Simulation summary

Within r²SCAN+rVV10, a cubic CdF2 (110)/tetragonal CuGaSe2 (110) junction is found to have an ideal work of separation of 1.08 J m-2, a shortest interatomic distance across the interface of 1.86 angstrom and an interfacial dipole of -0.764 eV. a rhombohedral Al2O3 (0001)/rhombohedral InSe (0001) junction was studied in r²SCAN+rVV10, where its ideal work of separation equals 0.392 J m-2, its shortest interatomic distance across the interface equals 2.81 angstrom and its interfacial dipole equals 0.309 eV. Within r²SCAN+rVV10, an orthorhombic AlGaN2 (100) [wurtzite (11-20)]/rhombohedral Ga2O3 (01-12) junction is found to have an ideal work of separation of 3.63 J m-2, a shortest interatomic distance across the interface of 1.81 angstrom and an interfacial dipole of -0.190 eV. monolayer BiOBr on NbS2 was studied in r²SCAN+rVV10, where its rigid work of separation equals 0.231 J m-2, its monolayer–substrate separation equals 3.32 angstrom, its work function Φ of the contact equals 6.28 eV and its vacuum-level shift ΔE_vac upon sheet adsorption equals -0.128 eV.